Simulation summary

Q: What does r2SCAN give for the Si<sub>Ga</sub>–S<sub>As</sub> center in zincblende gallium arsenide (space group F-43m, no. 216) (defect charge of 0) (remark: such values missed their lab check, which had only other elements; one k-point can split like atoms by about 0.3 eV)?
A: The initial-state Ga 2p core-level binding-energy shift relative to the perfect crystal, averaged over 3 atoms 2.9 Å from the defect center is 0.21 eV, the initial-state Ga 2p core-level binding-energy shift relative to the perfect crystal, averaged over 5 atoms 4.3 Å from the defect center is 0.07 eV and the initial-state Ga 2p core-level binding-energy shift relative to the perfect crystal, averaged over 3 atoms 5.5 Å from the defect center is -0.14 eV.